Calculated properties

Crystal; Space group; Theory; Remark; Net moment [μB/atom]
CuNi₄Y; P6₃/mmc; r²SCAN; -; 0.2
Re₄ThCsP₄; P4/mmm; GGA-PBE; -; 0.0
HfGa₂ZnN₄; P3m1; HSE; -; 0.0
GaPdPt₂; P4/mmm; r²SCAN; -; 0.0
SbPO₄F₂; P4/n; r²SCAN; -; 0.0
CaPF₇; P1̄; r²SCAN; -; 0.0
Rh₂Mo₄Ba₃P₆; I4/mmm; GGA-PBE; -; 0.0
PdSr₄O₆; R3̄c; r²SCAN; -; 0.0
IrOs₃B₄; P6̄m2; GGA-PBEsol; -; 0.0
NiAsSe; P2₁3; r²SCAN; -; 0.0
Sc₂Ra₂O₅; P4/mmm; r²SCAN; -; 0.0
Ba3Se2F2; I213; r2SCAN+rVV10; -; 0.0
LaRh2B2; Fddd; r²SCAN; -; 0.0
HfGeS; P4/nmm; r²SCAN; -; 0.0
K2NaScBr6; R3; r²SCAN; -; 0.0
TlCsF₂; P2₁/m; r2SCAN+rVV10; -; 0.0
ordered In₀.₅Al₀.₅Cl₂; I4₁/a; r2SCAN+rVV10; -; 0.0
LaCuBi2; P4/nmm; GGA-PBEsol; -; 0.0
zirconium diphosphide (ZrP₂); Pnma; r2SCAN+rVV10; -; 0.0
NiCaSiH; Pnma; r2SCAN+rVV10; -; 0.0
Co₄La₃Ge₂Si₂; Immm; r²SCAN; -; 0.0
CrHg₂O₅; P2₁/c; r2SCAN+U; -; 0.0
Cs₃MgP₃H₄O₄; P1̄; r²SCAN; -; 0.0
CdBrCl; P2/m; r2SCAN+rVV10; -; 0.0
LiTiON; P-3m1; r2SCAN+rVV10; -; 0.0
YScP₂O₈; I4̄m2; r²SCAN; -; 0.0
Eu₂NF₂; P4/nmm; r²SCAN; the magnetic order is undecided; 2.6
Pt6Bi2P; I4/mmm; r²SCAN; -; 0.0
BaCl₂·H₂O; Pnma; r²SCAN; -; 0.0
hexagonal Al₄SiC₄; -; r²SCAN; -; 0.0
AlCoLa₂O₆; R3̄; r2SCAN+U; -; 0.0
Zn₄Cu₂Ni₂La₃; Immm; GGA-PBEsol; -; 0.0